Computed values

SnSi2Ge3 (P-4m2), neutral Ge vacancy (site 4 of 4), 24-atom cell by DFT (PBEsol) → theoretical ε(lowest unoccupied) − ε(highest occupied) 0.000 eV
rhombohedral Y6ScGaN8 (R-3m), Si_N center (site 2 of 4), 1 in 24 by r2SCAN meta-GGA → theoretical ε(lowest unoccupied) − ε(highest occupied) 0.000 eV
InGaSSe, Mg substituting for Ga in a sheet, 1 in 9 by DFT (PBEsol) → theoretical ε(lowest unoccupied) − ε(highest occupied) 0.382 eV
LiBa2ReN4 (P21/m), W substituting for Re, 25% W by HISS → theoretical ε(lowest unoccupied) − ε(highest occupied) 1.869 eV, total spin magnetic moment of the cell 1 μB, largest on-site spin moment 0.602 μB
SnPbS2 (Pmmm), neutral S vacancy (next to 6 Sn), 24-atom cell by vdW-DF-cx → theoretical ε(lowest unoccupied) − ε(highest occupied) 0.000 eV
CaLaFeSnO6 (Pc) by DFT (PBEsol) (remark: not the ground state) → theoretical ε(lowest unoccupied) − ε(highest occupied) 0.393 eV
monoclinic In3GaAs3Sb (Pm) by HSE06 hybrid DFT → theoretical ε(lowest unoccupied) − ε(highest occupied) 0.000 eV
trigonal Ba5Ta4O15 (P-3m1), Ge_O center (site 3 of 3), 1 in 15 by PBEsol0 → theoretical ε(lowest unoccupied) − ε(highest occupied) 0.000 eV
orthorhombic ordered InAs0.75Sb0.25 (Pmm2), Ge_In center (next to 4 As), 1 in 16 by r²SCAN+SOC → theoretical ε(lowest unoccupied) − ε(highest occupied) 0.000 eV
monoclinic In3Ga5P7As (Cm), Ge_Ga center (site 2 of 5), 1 in 10 by HSE06 hybrid DFT → theoretical ε(lowest unoccupied) − ε(highest occupied) 0.000 eV
monoclinic SnPtO4 (P2/m), Sb_Sn center, 1 in 4 by r²SCAN+rVV10 → theoretical ε(lowest unoccupied) − ε(highest occupied) 0.000 eV
Chevrel-phase Mo3Se4, C_Se center (3-fold site), 1 in 16 by GFN1-xTB (tight binding) → theoretical ε(lowest unoccupied) − ε(highest occupied) 0.000 eV